a t-Hf0.5Zr0.5O2 (100) slab in vacuum (P42/nmc, 7 cation layers) (indexed on a 3.6 × 3.6 × 5.2 Å cell, Hf and Zr in alternate planes, bare) was studied in r²SCAN+rVV10 (remark: not checked against measurements; it may have no barrier to the lower form; only metastable), where its surface stress σs parallel to the 5.18 Å side of the cell (+ tensile, − compressive) equals 0.22 N/m, its surface stress in the in-plane direction orthogonal to the 5.18 Å edge of the surface cell (positive values tensile) equals 8.67 N/m and its abs. shear surface stress (along the 5.18 Å cell axis) equals 0.26 N/m.